With r2SCAN+rVV10, we obtain for antipolar Pbca-ZrO2 with 3.12% of the host cations replaced by lead and 1.56% of the oxygen sites left vacant to compensate (cell and ions relaxed to zero stress, single Zr31PbO63 SQS cell) an effective coordination of Pb atoms of 6.1, an average length of bonds to Pb of 2.432 angstrom, an effective coordination of Zr atoms of 6.7, an average length of bonds to Zr of 2.147 angstrom, an effective coordination of O atoms of 3.4 and an average length of bonds to O of 2.147 angstrom.

Calculations on non-polar orthorhombic (Pbcn) HfO2 with Pb on 9.38% of the cation sites and compensating vacancies on 4.69% of the O sites (stress-free, one quasi-random Hf29Pb3O61 cell) with r2SCAN+rVV10 yield an effective coordination of Pb atoms of 5.0, an average length of bonds to Pb of 2.394 angstrom, an effective coordination of Hf atoms of 5.6, an average length of bonds to Hf of 2.073 angstrom, an effective coordination of O atoms of 2.8 and an average length of bonds to O of 2.081 angstrom.